First-principles data

At the PBEsol + Landauer transport level, interstitial C at the asymmetric Σ51 (1 4̄ 0)/(1̄0 2̄ 7) GB (48.9°) in bcc Mo (site ranked 90 of 123 from the most stable by a learned potential, 0.81 solute atoms per nm²) (remark: the same calculation in r2SCAN missed its lab check on pure metals' clean boundaries) shows a specific resistance added to the clean boundary's of 0.021 fΩ m², a specific resistance of 1.00 fΩ m², a mean electron reflection probability (incident from the (1 -4 0) grain) of 56.8 %, a mean electron reflection probability (incident from the (-10 -2 7) grain) of 54.6 % and a Landauer conductance per area of 0.5552 ×10¹⁵ S/m².
According to r2SCAN + Landauer transport, the hcp-Ru asymmetric 22° (10 9̄ 1̄ 7)/(5 1̄1 6 7) grain boundary with O impurities (lowest arrangement found, 6.75 solute atoms per nm²) (remark: this method missed its lab check on pure metals' clean boundaries) has a specific resistance added to the clean boundary's of 0.251 fΩ m², a specific resistance of 0.913 fΩ m², a mean electron reflection probability (incident from the (10 -9 -1 7) grain) of 58.7 %, a mean electron reflection probability (incident from the (5 -11 6 7) grain) of 59.7 % and a Landauer conductance per area of 0.6482 ×10¹⁵ S/m².
According to r2SCAN + Landauer transport, Cl at the Σ3 (112)[1-10] symmetric tilt grain boundary in fcc Cu (substituting for Cu, 6.39 solute atoms per nm²) (remark: this method missed its lab check on pure metals' clean boundaries; the solute changed the boundary's structure; may not be converged) has a specific resistance added to the clean boundary's of 0.892 fΩ m², a specific resistance of 0.997 fΩ m², a mean electron reflection probability of 52.9 % and a Landauer conductance per area of 0.5306 ×10¹⁵ S/m².
At the r2SCAN + Landauer transport level, N at the Σ11 (113)[1-10] symmetric tilt grain boundary in fcc Rh (interstitial, 1.19 solute atoms per nm²) (remark: this method missed its lab check on pure metals' clean boundaries; may not be converged) shows a specific resistance added to the clean boundary's of 0.042 fΩ m², a specific resistance of 0.236 fΩ m², a mean electron reflection probability of 35.8 % and a Landauer conductance per area of 1.517 ×10¹⁵ S/m².
At the LAK + Landauer transport level, P substituting for Ni at the Σ5 (310)[001] symmetric tilt grain boundary in CsCl-type NiAl (3.86 solute atoms per nm²) (remark: the same calculation in r2SCAN missed its lab check on pure metals' clean boundaries; may not be converged) shows a specific resistance added to the clean boundary's of 0.743 fΩ m², a specific resistance of 1.34 fΩ m², a mean electron reflection probability of 57.2 % and a Landauer conductance per area of 0.4272 ×10¹⁵ S/m².
According to PBEsol + Landauer transport, the CsCl-type RuAl Σ3 (111)[11̄0] symmetric tilt boundary with Cl replacing Al (6.49 solute atoms per nm²) (remark: the same calculation in r2SCAN missed its lab check on pure metals' clean boundaries; the solute changed the boundary's structure; may not be converged) has a specific resistance added to the clean boundary's of 0.46 fΩ m², a specific resistance of 1.96 fΩ m², a mean electron reflection probability of 73.1 % and a Landauer conductance per area of 0.3726 ×10¹⁵ S/m².